DFT results

Hf4Ni4Si5Ge3 (Cm) | HSE06 | theoretical energy band gap 0.00 eV
ordered Ba0.75Ca0.25 (P4/mmm), Ne_i⁰ center, simulation box of 32 atoms | r²SCAN | greatest distance moved by any host atom 0.424 Å
Ag5Sn (R32) | HSE06 | formation energy per atom -0.01 eV/atom
CdGa2Se2Te2 (P1), Zn_Ga center (site 1 of 2), 1-in-10 replacement | PBEsol | theoretical widest band gap in the vicinity of the Fermi level 1.079 eV | theoretical occupied-unoccupied gap 0.000 eV
Cs2NH5 (Cm), (010) slab, 8.8 Å thick film | PET-MAD-S 1.6+D3(BJ) (machine-learned potential) | γ_surf 0.17 J/m^2
TaSn2 (P6422), (0001) slab, 14.8 Å thick film | r²SCAN | average DOS within approximately ±0.2 eV of the Fermi level 0.751 states/eV per atom
CaCuP2, (100) film, about 10 Å thick (on the ordered crystal's own axes), with La for the outermost Ca | r²SCAN | average DOS within approximately ±0.2 eV of the Fermi level 0.363 states/eV per atom | spin polarization near the Fermi level 14.98 % | highest spin moment of any atom 0.065 μ_B
discandium carbide (P-3m1), Sb_Sc center, 1-in-18 replacement | optB86b-vdW (remark: doubtful: it includes the strain energy of another functional's geometry) | substitution energy E_sub 1.51 eV
La2Pt2Ge3 (P21/m), Si substituting for Ge (3-fold site), 1 in 12 | HISS | average DOS within approximately ±0.4 eV of the Fermi level 0.304 states/eV per atom
AgAl7 (R-3m), neutral H interstitial, 32-atom cell | mBEEF | average DOS within approximately ±0.4 eV of the Fermi level 0.326 states/eV per atom
IrB3 (P-6m2), (11-20) surface, 8.7 Å film | SG4 | E_vac − EF 5.39 eV
Gd7RuI12 (R-3) | PBEsol (remark: doubtful) | highest spin moment of any atom 6.986 μ_B
TaNb2MoC2 (P3m1), B_C center (next to 6 Nb), 1-in-8 replacement | HSE06 | substitution energy E_sub 0.56 eV
CoC4N2H4Cl2 (Cmmm), nanosheet, number of layers: 3 | HISS | highest spin moment of any atom 2.691 μ_B
HgPb2Br4 (C2/m), Br_Hg⁰ center, simulation box of 35 atoms | LDA | theoretical widest band gap in the vicinity of the Fermi level 1.915 eV | theoretical occupied-unoccupied gap 0.000 eV
D03-ordered triiron aluminide | SCAN+rVV10 | average DOS within approximately ±0.4 eV of the Fermi level 0.802 states/eV per atom | spin polarization near the Fermi level -55.30 % | highest spin moment of any atom 2.578 μ_B; vs observed: ordered moment 1.46 μB (for Fe, Fe II site, average)
Zr3Au2Al (Fd-3m) | AM05 (remark: doubtful: it includes the strain energy of another functional's geometry) | formation energy per atom -0.51 eV/atom
dipalladium silicide (P31m), Mg_Pd center (4-fold site), 1-in-18 replacement | PBEsol | average DOS within approximately ±0.4 eV of the Fermi level 0.174 states/eV per atom
Zr2MoRh (P4/mmm), Va_Rh⁰ center, 32-atom supercell, elemental reference states | r²SCAN+D3(BJ)-ATM+SOC (remark: doubtful: it includes the strain energy of another functional's geometry) | defect formation energy 2.53 eV
BaMg2AgZn (I4mm), (100) slab, 9.1 Å thick film | HSE06 | E_vac − EF 3.07 eV
VRuCoGa (P4mm), Va_Ru⁰ center, simulation box of 32 atoms | PBEsol+DMFT | maximum PM-phase persistent d-shell moment 0.496 μ_B | largest instantaneous d-shell magnetic moment 1.901 μ_B
Ba2AlSiP (P21/m), (010) slab, 17.3 Å thick film | HSE06 | γ_surf 0.73 J/m^2
Li6CuB4O10 (P1) | PBEsol+DMFT | maximum PM-phase persistent d-shell moment 0.841 μ_B | largest instantaneous d-shell magnetic moment 0.931 μ_B
Al3C (R-3m), Ge_Al center (12-fold site), 1-in-21 replacement | HSE06 (remark: doubtful: it includes the strain energy of another functional's geometry) | substitution energy E_sub -0.02 eV
Sr3Au2Ge2 (C2/m) | optPBE-vdW (remark: doubtful: it includes the strain energy of another functional's geometry) | formation energy per atom -0.72 eV/atom
Pd4Ag5Sn3 (P3m1) | r²SCAN+rVV10 | average DOS within approximately ±0.4 eV of the Fermi level 0.347 states/eV per atom
TiNi2Si3 (I4/mmm), (101) slab, 11.0 Å thick film | optPBE-vdW | E_vac − EF 4.63 eV
K2NaLiPbO4 (Cm) | SevenNet-l3i5 (machine-learned potential) | V/N 15.9 Å3/atom
VRu4Ge3 (I4/mmm), neutral antisite vanadium on the Ru sublattice, simulation box of 32 atoms | GAM | average DOS within approximately ±0.4 eV of the Fermi level 0.534 states/eV per atom | spin polarization near the Fermi level 26.84 % | net spin magnetic moment per cell 1.315 μ_B | highest spin moment of any atom 0.785 μ_B
ordered Cs0.5RbKLi0.5Bi (R-3m) | AM05 (remark: doubtful: the gap is so narrow that the bands may be inverted) | CBM effective mass 0.08 m_e
WMo2Se3Te3, neutral Te-on-Se antisite (next to 3 Mo) in a sheet, 27-atom cell | r²SCAN+rVV10 | theoretical widest band gap in the vicinity of the Fermi level 1.428 eV | theoretical occupied-unoccupied gap 1.428 eV
ZrNi2In5 (I4/mmm), (100) slab, 10.8 Å thick film | r²SCAN | average DOS within approximately ±0.2 eV of the Fermi level 0.516 states/eV per atom